First-principles data

| crystal | symmetry | functional | remark | E − E(I4/mmm) [meV atom⁻¹] |
|---|---|---|---|---|
| calcium peroxide (CaO2) | I41/amd, no. 141 | AM05 | doubtful: it includes the strain energy of another functional's geometry | 640.6 |
| SnSe | F-43m | RPA@r²SCAN | doubtful: it includes the strain energy of another functional's geometry | 341.5 |
| HgF | Fm-3m | r²SCAN+D4 | doubtful: it includes the strain energy of another functional's geometry | 420.2 |
| zinc-blende tin telluride | - | PET-MAD-S 1.6 (machine-learned potential) | - | 289.1 |
| WZnAl2 | I-4m2, no. 119 | SCAN | doubtful: it includes the strain energy of another functional's geometry | 11.44 |
| V2Al | I4/mcm | HSEsol | doubtful | 284.5 |
| Ag2Zn5Al | Pbam, no. 55 | WC | doubtful: it includes the strain energy of another functional's geometry | -0.52 |